First-principles data

DD-PBE0 on HSE06 geometries run on θ-aluminum(III) oxide, Ga–N complex (GaAl–NO), charge 0, spin 1/2, on the Al site with 4 O at a mean 1.77 Å and the O site with 3 Al at a mean 1.79 Å, about C1 symmetry, nucleus: Ga with 3 O at 1.82 to 1.86 Å and 1 N at 1.85 Å, part of the defect, 1.85 Å from the atom with the most spin finished: e²qQ/h for ⁶⁹Ga = 21.4 MHz, N↑ − N↓ in the atom's Voronoi cell = 0.000 electrons
r2SCAN + one-dimensional multiphonon theory with HSE06 coupling run on monoclinic hafnium(IV) oxide (P2₁/c), Al–vacancy complex (AlHf–VO), at the O site with 3 Hf neighbors (average distance 2.08 Å), spin moment 1 μB in the +2 charge state and 0 μB in the +1 charge state, with the +1 charge state in a metastable structure (remark: one charge would lose its carrier to a band; the host also self-traps holes; from an extrapolated curve; such values missed their lab check badly, and real capture can be far faster) finished: direct non-radiative multiphonon capture cross-section for holes at 300 K, defect initially in charge state +1 = 3.8e-22 cm²
PBE0-D3(BJ)//ωB97X-D3(BJ) run on the gas-phase protolysis Hf(CH3O)4 + CH3CH2OH → Hf(CH3CH2O)(CH3O)3 + CH3OH (remark: the same calculation in ωB97M-V missed its lab check on activation energies; the saddle lies below the separated products) finished: enthalpic barrier at 298 K from infinitely separated reactants along the singlet reaction path = -22.9 kJ mol⁻¹
HSE06-D3(BJ)//r2SCAN+rVV10 run on hydroxylated wurtzite ZnO(10-10), with 3.0 terminal OH, 3.0 bridging OH and 3.0 H2O per nm², reaction O-H* + MoO2Cl2 → O-MoO2Cl* + HCl (first ligand exchange), periodic cell with a 1.34 nm² cross section (remark: other bonds change too) finished: calculated HOMO–LUMO gap of the thin slab after reaction (including surface states, any gaseous by-product removed) = 3.12 eV, top of the slab's occupied states referenced to vacuum after the step once any gaseous product has left = -7.98 eV, slab LUMO energy relative to vacuum after the reaction step (any gaseous product removed) = -4.86 eV